Calculated properties

Compound	Symmetry	Case	Method	Remark	Result
Mo	Im-3m, no. 229	substitutional Pd (Mo site) at the 1/2⟨111⟩ dislocation of screw character, b = 1/2⟨111⟩, line direction ⟨111⟩, defect spacing of 8.1 Å along the line	r2SCAN on PBEsol geometries	this method missed its lab check in other metals	binding energy to the dislocation (positive = attractive) 1.01 eV
SiC	P63mc	Sn on Si's site at the Si core of the basal 90° Shockley partial, 4H polytype, Burgers vector 1/3⟨1-100⟩, line along ⟨11-20⟩, glide plane (0001), core structure: glide set, with the double-period reconstruction, one defect per 12.3 Å of line	r2SCAN meta-GGA	this method missed its lab check in Si	E_b to the dislocation (q = 0, E_b > 0 attractive) 0.95 eV
Rh	Fm-3m, no. 225	substitutional Pt (Rh site) at the 1/2⟨110⟩ dislocation of 60° character, b = 1/2⟨110⟩, line direction ⟨110⟩, slip plane (111), defect spacing of 8.0 Å along the line	DFT (PBEsol)	the same calculation in r2SCAN missed its lab check in other metals	binding energy to the dislocation (positive = attractive) 0.13 eV
Si	Fd-3m, no. 227	Al_Si at the extrinsic Frank partial, Burgers vector 1/3⟨111⟩, line along ⟨110⟩, fault plane (111), core structure: 5/7 ring, with every atom fourfold, one defect per 15.4 Å of line	dielectric-dependent r2SCAN hybrid on r2SCAN geometries	the same calculation in r2SCAN missed its lab check	E_b to the dislocation (q = -1, E_b > 0 attractive) 0.69 eV
Ir	Fm-3m, no. 225	substitutional Sn (Ir site) at the 1/2⟨110⟩ dislocation of 60° character, b = 1/2⟨110⟩, line direction ⟨110⟩, slip plane (111), defect spacing of 8.1 Å along the line	DFT (PBEsol)	the same calculation in r2SCAN missed its lab check in other metals	binding energy to the dislocation (positive = attractive) 1.10 eV
GaAs	F-43m	O on As's site at the Ga core of the 90° Shockley partial, Burgers vector 1/6⟨112⟩, line along ⟨110⟩, glide plane (111), core structure: glide set, with the double-period reconstruction, one defect per 16.0 Å of line	r2SCAN meta-GGA	this method missed its lab check in Si	E_b to the dislocation (q = 0, E_b > 0 attractive) 0.95 eV
Al	Fm-3m, no. 225	substitutional Si (Al site) at the 1/2⟨110⟩ dislocation of 60° character, b = 1/2⟨110⟩, line direction ⟨110⟩, slip plane (111), defect spacing of 8.5 Å along the line	DFT (PBEsol)	the same calculation in r2SCAN missed its lab check	binding energy to the dislocation (positive = attractive) 0.15 eV
GaN	P63mc	Fe on Ga's site at the threading edge (a-type) dislocation, Burgers vector 1/3⟨11-20⟩, line along [0001], glide plane (1-100), core structure: 5/7 ring, one defect per 10.4 Å of line	HSE06 on r2SCAN geometries	the same calculation in r2SCAN missed its lab check in Si	defect–dislocation binding energy (>0 attractive), Fermi level 51% up the band gap, core charge +1, bulk charge 0 1.05 eV; E_b to the dislocation (q = +1, E_b > 0 attractive) 2.74 eV
Cu	Fm-3m	P on Cu's site at the 1/2⟨110⟩ 60° dislocation, Burgers vector 1/2⟨110⟩, line along ⟨110⟩, glide plane (111), one defect per 7.6 Å of line	RPBE on PBEsol geometries	the same calculation in r2SCAN missed its lab check	binding energy to the dislocation (positive = attractive) 0.25 eV
Ge	Fd-3m, no. 227	gallium replacing germanium at the Shockley partial of 90° character, Burgers vector 1/6⟨112⟩, line along ⟨110⟩, glide plane (111), core structure: glide set, with the double-period reconstruction, one defect per 16.1 Å of line	r2SCAN meta-GGA	this method missed its lab check in Si	E_b to the dislocation (q = -1, E_b > 0 attractive) 0.24 eV
Ru	P63/mmc, no. 194	Rh substituting for Ru at the basal ⟨a⟩ edge dislocation, Burgers vector b = 1/3⟨11-20⟩, dislocation line ∥ ⟨1-100⟩, glide plane (0001), defect spacing along the line 9.3 Å	RPBE on PBEsol geometries	the same calculation in r2SCAN missed its lab check in other metals	binding energy to the dislocation (positive = attractive) 0.27 eV
W	Im-3m	Al on W's site at the ⟨100⟩ edge dislocation, Burgers vector ⟨100⟩, line along ⟨011⟩, glide plane (011), one defect per 8.9 Å of line	r2SCAN on PBEsol geometries	this method missed its lab check	binding energy to the dislocation (positive = attractive) 1.33 eV
Ta	Im-3m, no. 229	P_Ta at the 1/2⟨111⟩ edge dislocation, b = 1/2⟨111⟩, line direction ⟨112⟩, slip plane (110), defect spacing of 8.0 Å along the line	DFT (PBEsol)	the same calculation in r2SCAN missed its lab check	binding energy to the dislocation (positive = attractive) 1.47 eV